According to PBE, 4H-ZnS (space group P63mc) (under +2.4% of biaxial strain in the (0001) plane) has a lattice constant a of 3.941 Å and a lattice constant c of 12.42 Å. As measured, unstrained ZnS (4H, P63mc) has a = 3.82, c = 12.48 Å.

According to LDA, InGaSe2 (space group R3m) has an elastic constant C33 of 33.33 GPa and an elastic constant C44 of 10.64 GPa.

According to MACE-MPA-0 (machine-learned potential), Sn2CuAu (11-20) (space group P-3m1, No. 164) (4.3 Å film) has a surface energy of 0.58 J/m².

According to WC, Zn2STe (11-20) (space group R3m, No. 160) (8.1 Å film) has an ionization potential of 5.49 eV.

According to PBE, theta-Al2O3 (001) (21.9 Å film) has an electron affinity of 3.94 eV. Experimentally, Al2O3 (amorphous) has an electron affinity of 3 eV.

At the r2SCAN level, CoNiAl2 (space group P21) shows a volume of 11.9 Å³ per atom.

At the PBE level, SnZnIrRu (110) (space group P4mm, No. 99) (8.8 Å film) shows a density of states within about 0.2 eV of the Fermi level of 0.804 states/eV per atom.

According to PBE, a neutral sulfur-on-selenium antisite defect in Cd2SSe (space group R-3m, No. 166) (28-atom cell, from the pure elements) (remark: doubtful: it includes the strain energy of another functional's geometry) has a defect formation energy of -0.19 eV.

According to PBE, a neutral H interstitial in Tl2WCl6 (space group Fm-3m) (36-atom cell) has a largest shift of a host atom of 0.029 Å.

According to vdW-DF, a neutral gold-on-indium antisite defect in In2Ag9Au (space group P4/mmm, No. 123) (24-atom cell) (remark: doubtful) has a density of states within about 0.4 eV of the Fermi level of 0.285 states/eV per atom.

According to AM05, Na2KSbS4 (space group I-42m, No. 121) (remark: doubtful) has a mean electron mass of 0.86 electron masses.

At the PBE level, copper-site zinc in CuBaP (space group P6_3/mmc, No. 194) (25% Zn) shows a density of states within about 0.4 eV of the Fermi level of 0.339 states/eV per atom.